Computed values

Calculations on Be₄CdS₅ (P3m1) with DFT (PBEsol) yield a hole conductivity effective mass (directional harmonic mean) of 0.730 m_0. With r2SCAN+D3(BJ), we obtain for C₄H₃As₃ (Pc) (remark: doubtful) a hole conductivity effective mass (directional harmonic mean) of 2.889 m_0. With SCAN, we obtain for Ta₂MoO₈ (Cmm2) (+4.5% shear deformation between [010] and [001]) (remark: doubtful: the cells may differ in a second way, such as a distortion that only some of them made, so their differences needn't come from the stated change) a hole conductivity effective mass (directional harmonic mean) of 2.260 m_0 and a ΔE vs. the undeformed cell of 2.847 meV per atom. Calculations on GeH₂Cl₂ (C2/m) with rVV10 (remark: doubtful) yield a hole conductivity effective mass (directional harmonic mean) of 3.961 m_0. Calculations on In₂SnGeO₇ (Cm) with mBJ yield a hole conductivity effective mass (directional harmonic mean) of 2.381 m_0. With DFT (LDA), we obtain for NaAu₃ZrTe₄ (P4̄2m) (-3.6% biaxial (100) strain at constant perpendicular cell length) a hole conductivity effective mass (directional harmonic mean) of 0.565 m_0. Calculations on antimony oxybromide (P4/nmm) with vdW-DF-cx (remark: doubtful: it relaxed to a cell whose proportions differ from the given one's by over 8%) yield a hole conductivity effective mass (directional harmonic mean) of 0.714 m_0. Calculations on Fr₃YLu₂S₆ (C2/m) (under 4 GPa pressure) with DFT (PBEsol) yield a hole conductivity effective mass (directional harmonic mean) of 0.466 m_0. With AM05, we obtain for tetragonal calcium titanate perovskite (+1.5% [110] uniaxial strain, lateral dimensions fixed) (remark: doubtful) a hole conductivity effective mass (directional harmonic mean) of 1.901 m_0. Calculations on In2SbAsS6Se2 (P1) with DFT (PBEsol) (remark: doubtful) yield a hole conductivity effective mass (directional harmonic mean) of 1.087 m_0. Calculations on K2HgSiTe4 (I-42m) with DFT (PBEsol) (remark: doubtful) yield a hole conductivity effective mass (directional harmonic mean) of 0.663 m_0. Calculations on Tl₂PbBr₄ (C2/m) with DFT (PBEsol) yield a hole conductivity effective mass (directional harmonic mean) of 0.387 m_0. With DFT (r2SCAN), we obtain for barium nickelate (P6₃mc) (+2% biaxial (101̄0) strain at constant perpendicular cell length) a hole conductivity effective mass (directional harmonic mean) of 2.196 m_0. Calculations on P₃Cl₁₄Br (I4/m) (-1% strain applied along the [110] axis) with DFT (r2SCAN) (remark: doubtful) yield a hole conductivity effective mass (directional harmonic mean) of 5.188 m_0. Calculations on B₂ClBr₅ (Pm) with r2SCAN+D3(BJ) (remark: doubtful) yield a hole conductivity effective mass (directional harmonic mean) of 2.309 m_0. With hybrid DFT (HSE06), we obtain for ilmenite-type calcium stannate (+2.25% shear deformation between [0001] and [11̄00]) (remark: doubtful) a hole conductivity effective mass (directional harmonic mean) of 2.095 m_0.